## atomic Cl adsorbed on Si-terminated tetragonal WSi2(112) precovered with 9.6 F per nm², 1.24 nm² cell
optB88-vdW//rev-vdW-DF2 results
remark: the same calculation in rev-vdW-DF2 missed its lab check on clean surfaces; the surface itself rearranges; the layer rearranges into a higher form than its reference, and a lower one may exist; may include a further rebuilding of the surface
adsorption energy (negative if bound): -3.42 eV
change in adsorption energy from the clean surface (positive if weaker): 0.38 eV

## clean (111) surface of iridium, N atom (bonded to 2 C and Zr, and to Ir of the surface; one of 3 alike) of intact adsorbed ZrCp(NMe2)3, coverage 0.98 × 10¹⁴ cm⁻²
r2SCAN ΔSCF on r2SCAN+rVV10 geometries results
remark: not checked against measurements; at best metastable, as a reacted form is lower
core-level N 1s binding-energy shift (relative to N bonded to 2 C and Zr in gaseous ZrCp(NMe2)3, a mean over 3 such atoms, after adding the adsorbate-free surface's work function): 1.58 eV
initial-state part of the N 1s shift (relative to N bonded to 2 C and Zr in gaseous ZrCp(NMe2)3, a mean over 3 such atoms, after adding the adsorbate-free surface's work function): 3.89 eV
final-state (screening) part of the N 1s shift (relative to N bonded to 2 C and Zr in gaseous ZrCp(NMe2)3, a mean over 3 such atoms, after adding the adsorbate-free surface's work function): -2.31 eV

## β-Si3N4 (P6_3/m), P atom occupying a Si lattice site, defect charge -3, off-center P resembling an interstitial next to a vacancy, scattering by free carriers excluded, 1e20 defects per cm³
r2SCAN + T-matrix and Boltzmann transport results
remark: this method missed its lab check on dopants that give free carriers; this method makes the pure crystal's conductivity far too high
mean phonon-defect scattering rate from the mass change alone (2 THz): 0.0014 ns⁻¹
mean phonon-defect scattering rate from the mass change alone (3 THz): 0.0095 ns⁻¹
mean phonon-defect scattering rate from the mass change alone (4 THz): 0.024 ns⁻¹
mean phonon-defect scattering rate from the mass change alone (6 THz): 0.18 ns⁻¹
mean phonon-defect scattering rate from the mass change alone (8 THz): 0.63 ns⁻¹
mean phonon-defect scattering rate from the mass change alone (12 THz): 0.78 ns⁻¹

## low-density a-InGaZnO4 (5.53 g/cm³) with interstitial O, relative to (1/2)O2 with E_F at the CB minimum, site whose relaxed q = 0 state is a peroxy group, bonds in Å: first O to Ga 1.94 and In 2.19, second O to Ga 2.02 and In 2.14
r2SCAN meta-GGA results
remark: a learned potential made the glass; not checked against measurements, and a related check on crystals missed; a single hole may be bound too weakly; one site in one model
formation energy (charge -1): -0.10 eV

## non-crystalline In-Ga oxide of metal composition In:Ga = 1:5, O atom (bonded to 3 Ga; 2.77 Å from the defect) at an O vacancy (charge 0; the missing O was bonded to 4 Ga; nearest metals Ga at 1.9 Å, Ga at 1.9 Å, Ga at 2.4 Å, Ga at 2.8 Å and Ga at 3.1 Å)
r2SCAN meta-GGA results
remark: such values missed their lab check; a learned potential made the glass; includes a lasting rearrangement of the glass
quadrupole coupling C_Q of ¹⁷O: 5.64 MHz
field-gradient asymmetry η: 0.41

## the reaction CH3CH2OH* → CH2CH2OH* + H* on Rh(111) precovered with 1.3 hfac per nm², 1.57 nm² cell, hfac: hexafluoroacetylacetonate
optB88-vdW//rev-vdW-DF2 results
remark: not checked against measurements
reaction energy (each species adsorbed separately): 0.16 eV

## wurtzite GaN (P63mc), interstitial Ti, charge +4
r2SCAN meta-GGA results
Bader charge of N (one atom 1.8 Å from the defect's centre): -1.47 e
Bader charge of N (mean over 2 atoms 2.0 Å from the defect's centre): -1.60 e
Bader charge of N (mean over 2 atoms 2.3 Å from the defect's centre): -1.63 e
Bader charge of Ga (mean over 2 atoms 2.5 Å from the defect's centre): 1.58 e
Bader charge of Ga (mean over 3 atoms 2.6 Å from the defect's centre): 1.56 e
Bader charge of N (one atom 2.7 Å from the defect's centre): -1.61 e

## intermediate in the aqueous cleavage of the Si-O bond of Si(OH)3-OGe(OH)3 (a cluster model of SiGe's oxide) by H2PO4⁻, 3 further explicit waters, etchant at 1 mol/L, associative path; at this point: adduct
ωB97M-V/SMD//B3LYP-D4 results
Si-O Wiberg bond order (bond to the leaving group): 0.67
intrinsic atomic orbital charge on the central Si: 1.87 e
intrinsic atomic orbital charge on the leaving O: -0.98 e

## α-cristobalite SiO2(101) with 4.9 single silanols per nm², reaction O-H* + Si(OMe)4 + H2O → O-Si(OMe)3* + MeOH + H2O (first ligand exchange), 1.63 nm² cell
HSE06-D3(BJ)//r2SCAN+rVV10 with a ωB97M-V cluster correction results
remark: not checked against measurements
co-adsorption energy of both molecules before reaction (negative if bound): -1.86 eV
reaction energy (from the separated reactants to the separated products): -0.81 eV
reaction energy (from the separated reactants to the adsorbed products, before desorption): -1.85 eV
desorption energy of both gaseous products: 1.04 eV

## bixbyite In2O3 (Ia-3), pair made of an O interstitial and a Si atom occupying an In lattice site, charge +1, C1 symmetry, local vibrational mode: the 4th highest of 5 found about its light atoms
r2SCAN meta-GGA results
remark: its lab check passed, but had no case like this
isotope shift of the harmonic wavenumber (³⁰Si in place of ²⁸Si at the defect's Si): -4.1 cm-1
isotope shift of the harmonic wavenumber (¹⁸O in place of ¹⁶O at the defect's O): -3.8 cm-1
isotope shift of the harmonic wavenumber (¹⁸O in place of ¹⁶O at an O 1.76 Å from the defect's Si): -11.7 cm-1

## diffusion of the pair of substitutional Si and a vacancy on Ta sites along the (10-12) twin boundary in WC-type TaN
r2SCAN meta-GGA results
remark: not checked against measurements; not relaxed in its magnetic state
migration barrier in the easiest direction minus the bulk's: -0.29 eV
migration barrier in the easiest direction minus the bulk's, plus the segregation energy: -1.81 eV

## ZnO, Sn atom occupying a Zn lattice site, spin magnetic moments of 0 and 1 μB in charge states +2 and +1, respectively
HISS results
remark: this method missed its lab check
transition level above valence band (+2/+1): 3.10 eV
transition level below conduction band (+2/+1): 0.36 eV

## 4H-SiC/SiO2 heterostructure formed on the polar faces, C atom (bonded to 1 C at 1.52 Å and 3 Si at 1.97 to 1.98 Å; 1.6 Å from the defect's centre; 5.9 Å into the 4H-SiC from the interface at the C face (000-1) of 4H-SiC) at a Si vacancy (charge +2; 6.4 Å into the 4H-SiC from the interface at the C face (000-1) of 4H-SiC) in a stack
HSE06 ΔSCF results
remark: atoms' shifts narrowly missed their lab check; one small model of the interface; atoms move off their sites
core-level C 1s binding-energy shift (relative to the same atom without the defect): 1.86 eV

## HfZrO4 (Pc), Y on Zr's site, polar orthorhombic phase, Hf and Zr in alternate (001) planes, charge 0, spin 1/2, about C1 symmetry, nucleus: Hf with 7 O at 2.03 to 2.28 Å, 4.53 Å from the atom with the most spin
DD-PBE0 on HSE06 geometries results
remark: a lower, rearranged state exists; the isotropic part lacks core polarization
isotropic ¹⁷⁷Hf hyperfine coupling a: 1.43 MHz
axial ¹⁷⁷Hf hyperfine coupling b (A∥ = a + 2b): 2.04 MHz

## a-InGaZnO (In:Ga:Zn = 1:2:1), O atom (bonded to 1 In, 1 Ga and 1 Zn; 2.81 Å from the defect) at an O vacancy (charge 0; the missing O was bonded to 2 Ga and 1 Zn; nearest metals Ga at 1.6 Å, Ga at 1.9 Å, Zn at 2.6 Å, Ga at 3.0 Å and Ga at 3.1 Å)
r2SCAN meta-GGA results
remark: not checked against measurements; a learned potential made the glass; with the core hole its sign may differ
initial-state O 1s binding-energy shift (relative to its element's mean in the defect-free film): -0.22 eV
initial-state O 1s binding-energy shift (relative to the same atom without the defect): 0.12 eV

## W(110), with half a layer of O in threefold hollows (2×1), recoil ejection of O from the surface, kick 25° from the outward normal at a random open azimuth to the O atom, which has 3 O-W bonds to the surface and is outermost, 1.13 nm² cell at 0 K, one trajectory after a recoil of 8.207 eV
r2SCAN molecular dynamics results
force pulling the O back (at 6.62 fs): 5.21 eV/Å
force pulling the O back (at 13.71 fs): 4.73 eV/Å
force pulling the O back (at 25.24 fs): 1.66 eV/Å
force pulling the O back (at 40.36 fs): 0.75 eV/Å
force pulling the O back (at 61.8 fs): 0.21 eV/Å
force pulling the O back (at 88.57 fs): 0.04 eV/Å

## 4H-SiC (P63mc), C on Si's site next to Cl on C's site, 4H polytype, charge 0, spin 1/2, on the hexagonal site of C and the quasi-cubic site of Si, about Cs symmetry, nucleus: C with 3 C at 1.60 to 1.61 Å, part of the defect, 4.25 Å from the atom with the most spin
r2SCAN on HSE06 geometries results
remark: in a test radical the isotropic part was over 25% off the all-electron value
isotropic ¹³C hyperfine coupling a: 3.33 MHz
axial ¹³C hyperfine coupling b (A∥ = a + 2b): 0.17 MHz

## ligand substitution [Pd(C2H3O2)(H2O)3]⁺ + C2H3O2⁻ → [Pd(C2H3O2)2(H2O)2] + H2O in aqueous solution, ligand, in any protonation state: acetate
DLPNO-CCSD(T)/CBS//B3LYP-D4 plus ωB97M-V/SMD solvation with no outer waters results
remark: the same calculation in ωB97M-V/SMD missed its lab check; the method's mean absolute error on like measurements is 9.5 log units
log10 of the binding constant at 25 °C: 10.9

## Co (Fm-3m), close-packed step with a triangular microfacet (type B) between (111) terraces, vicinal model: unreconstructed (553), single-height steps, terrace width = 9.2 Å
RPBE on rescaled PBEsol geometries results
remark: the same calculation in r2SCAN+rVV10 missed its lab check
step formation energy per period: 375 meV
step formation energy per length: 149.2 meV/Å

## InGaZnO4 (R3m) with Re on 11.1% of the Zn sites (1.4×10²¹ cm⁻³), crystal with Ga and Zn in separate layers, periodic array of neutral dopants, at the undoped r2SCAN lattice, site symmetry 1, no spin-orbit coupling
TASK on r2SCAN geometries results
remark: not checked against measurements; another form is close in energy, and other methods may prefer it
shift on doping of the lowest level into which the conduction band edge splits (majority spin): -1.016 eV
spectral weight of the lowest level into which the conduction band edge splits (majority spin): 17 %
shift on doping of the second-lowest level into which the conduction band edge splits (majority spin): 0.043 eV
spectral weight of the second-lowest level into which the conduction band edge splits (majority spin): 81 %

## Ru (P6_3/mmc), ordered alloy with Cu substituting for 1 of 16 Ru atoms, neutral Ru15Cu supercell, space group P-6m2
DFT (PBEsol) results
mean lattice constant a (of the host's cell): 2.687 Å
mean lattice constant c (of the host's cell): 4.239 Å

## OH⁻-induced Si–Si cleavage of SiH(SiH3)2-SiH3 in water (cluster model for Si), explicit solvation by 6 further H2O, 1 mol dm⁻³ etchant, by an associative mechanism
PBE0-D3(BJ)/SMD//B3LYP-D4 results
remark: this method missed its lab check; the change with temperature is unreliable
log10 of the Eyring rate per bond in s⁻¹ (80 °C, 1 mol/L of etchant): 2.0

## amorphous Al2O3 film on amorphous In3GaZn2O8, O atom (bonded to 1 Zn at 1.84 Å, 1 Ga at 1.86 Å and 1 In at 2.17 Å; 3.8 Å from the defect's centre; 1.8 Å into the amorphous In3GaZn2O8 from the interface) at an In vacancy with added 2 H (charge -1; 2.0 Å into the amorphous In3GaZn2O8 from the interface) in a stack
PBEsol ΔSCF on HSE06 geometries results
remark: atoms' shifts narrowly missed their lab check; one small model of the interface
core-level O 1s binding-energy shift (relative to the mean line inside the amorphous In3GaZn2O8 without the defect): -0.61 eV
initial-state part of the O 1s shift (relative to the mean line inside the amorphous In3GaZn2O8 without the defect): -0.95 eV
final-state (screening) part of the O 1s shift (relative to the mean line inside the amorphous In3GaZn2O8 without the defect): 0.34 eV

## MoO2(C5H7O2)2 on the Mo(110) surface precovered with 4.6 O per nm², 1.75 nm² cell, acac: acetylacetonate
rev-vdW-DF2 results
net Bader charge on the adsorbate: -2.36 e
work function change on adsorption: -0.82 eV
highest harmonic wavenumber of the adsorbate: 3118 cm-1